[rev-vdW-DF2] B2 on Al/Ir-terminated IrAl(110): shortest bond from adsorbate B to surface Ir = 2.04 Å, shortest bond from adsorbate B to surface Al = 2.06 Å, B-B bond length within the adsorbate = 1.70 Å
[r2SCAN+rVV10] BMe3 adsorbed on bare Ir(111), molecular adsorption, coverage 0.98 nm⁻² (remark: at best metastable, as a reacted form is lower in r2SCAN+rVV10): shortest bond from adsorbate B to surface Ir = 2.55 Å, shortest bond from adsorbate C to surface Ir = 2.36 Å, shortest bond from adsorbate H to surface Ir = 1.85 Å, largest change in C-H bond length on adsorption = 0.076 Å, largest change in B-C bond length on adsorption = 0.042 Å